Computed values

r2SCAN+rVV10 predicts that KFeP [P4/nmm] has a net magnetic moment of 0.00 μB per atom. r2SCAN+U gives CsNiAsF6 [C2] a net magnetic moment of 0.22 μB per atom. r²SCAN gives Eu2IrGa3 [P63/mmc] a net magnetic moment of 0.00 μB per atom. r2SCAN+U+rVV10 gives Cs4KCr3Cl12 [I4/mmm] a net magnetic moment of 0.55 μB per atom. r²SCAN gives Gd4C2Cl3 [Pnma] a net magnetic moment of 0.00 μB per atom. r²SCAN gives GdFeB4 [Pbam] a net magnetic moment of 0.91 μB per atom. r2SCAN+rVV10 gives Li2TlNp3Se6 [C2/m] a net magnetic moment of 0.00 μB per atom. r2SCAN+U gives KCe(SO4)2·H2O [P21/c] a net magnetic moment of 0.07 μB per atom. r2SCAN+rVV10 gives Y6CN2 [C2/m] a net magnetic moment of 0.00 μB per atom. r2SCAN+rVV10 gives CaSc2I6 [P-1] a net magnetic moment of 0.00 μB per atom. r2SCAN+rVV10 predicts that C18H14Cl2CoN4 [Pc] has a net magnetic moment of 0.08 μB per atom. r²SCAN gives La21Co8Sn7C12 [Fm-3m] a net magnetic moment of 0.08 μB per atom.